Computed values

bare TaN(100) (cubic, distorted), full inhibitor layer of 3-hexyne (bound by hexyne → C6H9* + ½ H2), 1.54 nm² supercell, coverage of 3.2 molecules/nm² | r2SCAN+rVV10 (remark: its electronic state is in doubt) | diameter of the widest opening once the most weakly held molecule is removed: 4.1 Å | fraction of the surface covered by the molecules' van der Waals spheres: 0.98 | diameter of the widest opening: 0.7 Å | mean height of the molecules' top atoms above the surface: 4.8 Å